Within r2SCAN+U+rVV10, Zr2TiCl6 (P63/m, hexagonal) is found to have a formation energy per atom of -1.86 eV atom⁻¹. MgV2S4 (Pnnm, orthorhombic) was studied in DFT (r2SCAN), where its density equals 3.54 g/cm3, its energy relative to competing phases equals 101 meV per atom and its crystal binding energy relative to isolated atoms equals 4.53 eV atom⁻¹. Within hybrid DFT (HSE06), HfTi2O6 (P42/mnm) is found to have a cell volume per atom of 11.0 Å^3/atom. Within DFT (r2SCAN), a (30-32)-oriented surface of Y2TeO6 (P321, trigonal) (remark: perhaps lowered by a distortion) is found to have a surface energy per unit area of 1.27 J m⁻². Within r2SCAN+rVV10, RbB4N4 (P-3m1, trigonal) is found to have a minimum plasma frequency over polarization directions of 0.63 eV, a plasma frequency anisotropy ω_p,mid/ω_p,max along the principal axes of 1, a solar absorption efficiency of a flat surface of 57 %, a luminous transmittance in daylight (10 nm film) of 97 %, a −Re(ε)/Im(ε) at a wavelength of 1550 nm of 0.01 and a reflectance R at λ = 1550 nm of 76 %. Within hybrid DFT (HSE06), Li2CaTiO4 (I-42m) is found to have a calculated minimum direct band gap of 6.25 eV. Within anisotropic Eliashberg theory in r2SCAN, AcBi2 (C2/m, monoclinic) is found to have an anisotropic Eliashberg T_c (r2SCAN) of 1.3 K. A (10-14)-oriented surface of NaDyS2 (R-3m, rhombohedral) was studied in r2SCAN+rVV10, where its surface energy per unit area equals 0.64 J m⁻². Within r2SCAN+U, Cu2HgO4 (I41/a, tetragonal) is found to have a net spin moment of 0.00 μB per atom. Within derived from AMSET without the carriers' screening of phonons (r2SCAN's bands fitted to HSE06's, with spin-orbit coupling), and from the phonons' Boltzmann equation (r2SCAN), HgCd2ZnSb4 (Pc) is found to have a p-type zT_max at 600 K with κ_lat extrapolated from 300 K of 1.74. Within DFT (r2SCAN), Ge5O6 (F-43m, cubic) is found to have a net spin moment of 0.00 μB per atom. Within DFT (r2SCAN), the (101) surface of GaSi4As (P212121) is found to have a surface energy per unit area of 1.19 J m⁻².